First-principles data

With PET-OMat-S+D3(BJ) (machine-learned potential), we obtain for Zn5SeTe4 in Imm2, #44 (under biaxial strain of +2.25% in the (001) plane) an E(ε) − E(0) of 4.765 meV/atom and a mean in-plane normal stress in the tension-positive convention of 1.258 GPa.

With CHGNet 0.3.0 (machine-learned potential), we obtain for LaLuAl2O6 in R3, #146 (under biaxial strain of +1% in the (0001) plane) an E(ε) − E(0) of 2.603 meV/atom and a mean in-plane normal stress in the tension-positive convention of 3.897 GPa.